Simulation summary

## Ti6GeSi2 (P-62m), (10-10)-oriented surface, 17.8 Å thick
PET-OMat-S (machine-learned potential) results
surface formation energy: 2.15 J/m^2